First-principles data

Crystal & Space group & Functional & Result \\
\hline
FeNi6Ag & P4/mmm, no. 123 & r2SCAN meta-GGA & magnetic moment 0.87 μ_B/atom \\
Sr5Mg3 & P6_3/mcm, no. 193 & r2SCAN meta-GGA & DOS(EF) 0.84 per eV per atom \\